DFT results

KNaO in P4/nmm by r²SCAN => theoretical band gap Eg 3.03 eV
RbLiHfF6 in P312 by GW (G0W0@PBEsol) => theoretical band gap Eg 10.95 eV
Sc2NO in R-3m by HSE06 => theoretical band gap Eg 0.00 eV
ordered In0.5Al0.5Sb0.25As0.75 in P-4m2, +0.75% strain applied along the [001] axis by PBEsol+D3+SOC (remark: doubtful: the gap is so narrow that the bands may be crossed or inverted) => theoretical band gap Eg 0.03 eV
ordered Zn0.25Cd0.25Hg0.5S in I-4 by PBEsol => theoretical band gap Eg 0.38 eV
Rh-Pd compound RhPd in I4_1/amd by HISS => theoretical band gap Eg 0.00 eV
InSb2Te in P-1 by LDA => theoretical band gap Eg 0.00 eV
AuAgIr2Lu4C2 in I4/mmm, +3.38% shear, axes [100] and [001] by HSE06 => theoretical band gap Eg 0.00 eV
Mg-Pt-Cu compound Mg2PtCu in I4/mmm, lattice parameters set to Mg2PtPd values by HSE12s => theoretical band gap Eg 0.00 eV
LaRu2BGe2 in P4/mmm by PBEsol => theoretical band gap Eg 0.00 eV
Nb4Mo in I4/m, -1% biaxial strain in the (001) plane by HSE06 => theoretical band gap Eg 0.00 eV
In2O3 in C2/m, -1.5% uniaxial strain along [100] by SCAN+rVV10 => theoretical band gap Eg 1.17 eV; vs expt.: unstrained In2O3 (cubic, Ia-3): band gap = 2.8 eV
Ni3Zn3Ga in R-3m by HSE06 => theoretical band gap Eg 0.00 eV
Nb-Ru-Ni-Al compound NbRuNiAl in I-4m2, P = 2 GPa by LDA => theoretical band gap Eg 0.00 eV
AsSe4SF in P1 by rVV10 => theoretical band gap Eg 0.78 eV
V-Nb compound VNb2 in I4/mmm, lattice parameters set to VW2 values by HISS => theoretical band gap Eg 0.00 eV